We ran DFT (LDA) on Cu₂TeI₆ in R3̄, rhombohedral and found that its hole mass (harmonic mean over directions) is 0.477 m_e, its shear modulus (Hill average) is 8.66 GPa, its Young's modulus (Hill average) is 22.58 GPa, its elastic constant C11 is 44.06 GPa and its elastic constant C12 is 18.62 GPa. We ran r2SCAN+D3(BJ)-ATM on FrRb₃I₄ in Cmmm, orthorhombic and found that its hole mass (harmonic mean over directions) is 1.182 m_e. When CsSbTeO₆ in P312, trigonal is calculated with DFT-r2SCAN, the hole mass (harmonic mean over directions) is 2.608 m_e. When Cd3MgS3Se in R3m is calculated with DFT (LDA), the hole mass (harmonic mean over directions) is 0.347 m_e. When ordered Cd₀.₅Hg₀.₅S₀.₂₅Se₀.₅Te₀.₂₅ in C2, monoclinic is calculated with DFT-r2SCAN (remark: doubtful: the gap is so narrow that the bands may be inverted), the hole mass (harmonic mean over directions) is 0.086 m_e. When SrOCl in C2/m, monoclinic is calculated with r2SCAN+rVV10 (remark: doubtful), the hole mass (harmonic mean over directions) is 5.539 m_e. We ran PBEsol+D3(BJ) on Zn3NCl2I in Pm and found that its hole mass (harmonic mean over directions) is 0.452 m_e. When Pb₂SrS₃ in P3̄m1, trigonal is calculated with DFT-PBEsol, the hole mass (harmonic mean over directions) is 0.269 m_e, the shear modulus (Hill average) is 32.11 GPa, the Young's modulus (Hill average) is 81.32 GPa, the elastic constant C11 is 97.66 GPa and the elastic constant C12 is 30.71 GPa.